First-principles data

* vacant O site in amorphous Sn–Zn oxide (Sn:Zn = 1:2), mean over sites: HSE (remark: a learned potential made the glass; probably too shallow; leaves out levels buried in the valence band, so may be too shallow; some of its traps are shallow in r2SCAN, and may ionise in a larger cell) filled KS defect level referenced to the conduction-band minimum, charge 0 -1.34 eV